DFT results

With LDA, we obtain for the (110) surface of intermetallic MgZrCo2 in Fm-3m (4.3 Å thick film) a work function of 4.0 eV.
Calculations on the (100) surface of rubidium sodium mercury fluoride Rb2NaHgF6 in I4/m (12.3 Å thick film) with r²SCAN yield a work function of 7.4 eV.
Calculations on the (100) surface of intermetallic V5Al3 in I-4m2 (3.7 Å thick film) with WC yield a work function of 3.8 eV.
With LDA, we obtain for the (10-10) surface of YAlSi in P-62m (6.0 Å film) a work function of 3.3 eV.